Computed values

MgZn2InGaO6 in #6, +1.5% biaxial strain in the (001) plane, other dimensions held
functional: r2SCAN meta-GGA
electron effective mass: 0.23 m₀

chalcopyrite magnesium silicon phosphide, +0.5% uniaxial strain along [100]
functional: DFT (PBEsol)
electron effective mass: 0.35 m₀

C5FeO5 in C2/c
functional: r2SCAN+rVV10
electron effective mass: 3.71 m₀

ZnSnSSe in #186, -0.5% biaxial strain in the (0001) plane
functional: rev-vdW-DF2
electron effective mass: 0.43 m₀

ullmannite-type IrBiSe, +1.6% uniaxial strain along [111]
functional: r2SCAN meta-GGA
electron effective mass: 0.42 m₀

In2Te2S3 in #12
functional: r2SCAN+D3(BJ)
electron effective mass: 0.17 m₀

C10H22Cl4Se2Sn in #15, at 1 GPa
functional: r2SCAN+rVV10
remark: doubtful
electron effective mass: 4.24 m₀

SbCr2AlO6 in R3
functional: DFT (PBEsol)
electron effective mass: 2.11 m₀

CaZrO3 in R-3c
functional: r2SCAN meta-GGA
electron effective mass: 0.73 m₀

thallium lead iodide (TlPbI3) in #63, +3.6% biaxial strain in the (001) plane
functional: DFT (PBEsol)
electron effective mass: 0.37 m₀

CaInCuS3 in #63
functional: r2SCAN meta-GGA
electron effective mass: 0.61 m₀

C34H44 in #2
functional: HSE06+D3
remark: doubtful
electron effective mass: 4.55 m₀